InBiTe2 in R-3m by vdW-DF-cx (remark: doubtful: it includes the strain energy of another functional's geometry) -> E_f -0.24 eV atom⁻¹
triclinic H4AlInCl10 in No. 1 by rev-vdW-DF2 -> E_f -0.96 eV atom⁻¹
Sr3PbTe4 in P4/mmm by PBEsol -> E_f -1.39 eV atom⁻¹
rhombohedral Y8C3N in No. 166 by PBEsol -> E_f -0.56 eV atom⁻¹
monoclinic Ca2ScMoO6 in No. 12 by LDA (remark: doubtful: it includes the strain energy of another functional's geometry) -> E_f -3.16 eV atom⁻¹
TaRuCo in P63/mmc by BEEF-vdW (remark: doubtful: it includes the strain energy of another functional's geometry) -> E_f -0.26 eV atom⁻¹
Hf3TaPt4Si4 in Pm by HSE06 -> E_f -1.15 eV atom⁻¹
orthorhombic Si4C3Ge in No. 31 by PET-OMat-S (machine-learned potential) -> E_f 0.11 eV atom⁻¹
Mg2CdHgSe4 in I-42m by MACE-MPA-0 (machine-learned potential) -> E_f -0.83 eV atom⁻¹
tetragonal ThNAt in No. 129 by optB86b-vdW (remark: doubtful: it includes the strain energy of another functional's geometry) -> E_f -1.90 eV atom⁻¹
hexagonal BaTiO3 by HSE06 -> E_f -3.23 eV atom⁻¹; vs experimental value: BaTiO3 (tetragonal, P4mm): formation enthalpy = -1641 kJ/mol
YGa6 in P4/nbm by r2SCAN -> E_f -0.36 eV atom⁻¹
rhombohedral Na4AgI5 in No. 166 by PBEsol -> E_f -1.19 eV atom⁻¹
monoclinic Ca4Zn2Cd2AsP3 in No. 6 by r2SCAN -> E_f -0.85 eV atom⁻¹
monoclinic K5RbAu2Br4 in No. 5 by HSE06 -> E_f -1.34 eV atom⁻¹
δ′-SrSiO3 in No. 14 by r2SCAN+D4 (remark: doubtful: it includes the strain energy of another functional's geometry) -> E_f -3.29 eV atom⁻¹; vs experimental value: SrSiO3 (C2/c): formation enthalpy = -1633.9 kJ/mol (298 K)